Crystal & System & Method & Quadrupole coupling constant C$_Q$(²⁷Al) [MHz] & Spin density integrated over the atom's Voronoi cell [electrons] \\
\hline
AlN & Pd incorporated on the Al sublattice, charge +2, spin 1/2, about Cs symmetry, nucleus: Al with 4 N at 1.86 to 1.90 Å, 3.21 Å from the atom with the most spin, mean of 2 alike & DD-PBE0 on HSE06 geometries & 5.51 & 0.008 \\